Simulation summary

PBEsol predicts that ScCu$_2$InO$_4$ (P2/m, no. 10) (-4.5% [100] uniaxial strain, lateral dimensions fixed) (remark: doubtful) has a hole effective mass m$_h$* harmonically averaged over directions of 1.046 m₀.

PET-OMat-S (machine-learned potential) gives TaCd$_3$ (Pm$\bar{3}$m, no. 221) ((001) in-plane biaxial strain of +0.5%) an E(ε) − E(0) of 0.404 meV per atom and a direction-averaged in-plane stress σ$_{ip}$ (positive for tension) of 0.618 GPa.